First-principles data

Crystal, Space group, System, Theory, Result
La2CoMnO6, R-3, -, SevenNet-0 (machine-learned potential), "c44 40.17 GPa; Poisson's ratio (Voigt–Reuss–Hill average) 0.337; speed of sound (longitudinal, polycrystalline) 5.242 km/s; polycrystalline shear wave velocity 2.599 km/s; elastic-constant Debye temperature T_D 378.6 K"
Ga3Bi, P63/mmc, -, WC, theoretical bandgap 0.00 eV
Hf10PtSb5, C2, "neutral vacant Sb site (next to 10 Hf), 32-atom supercell", DFT-PBEsol, "near-Fermi-level density of states (DOS, window half-width ≈ 0.4 eV) 0.766 states/eV per atom"
FeCo3Ge, Cmcm, "(0 0 1) surface, 5.9-Å-thick slab", DFT-PBEsol, magnetic moment per atom 1.35 μB/atom